Calculated properties

Task: estimate the B3LYP-D4/C-PCM with no outer waters result for [Sn(C<sub>2</sub>O<sub>4</sub>)<sub>2</sub>(H<sub>2</sub>O)<sub>2</sub>](aq) (octahedral, singlet, ligand bound by 4 carboxyl O; ligand, in any protonation state: oxalate).
Answer: shortest bond length from Sn to the ligand's carboxyl O 2.055 Å, longest bond length from Sn to the ligand's carboxyl O 2.070 Å and bond length from Sn to water 2.149 Å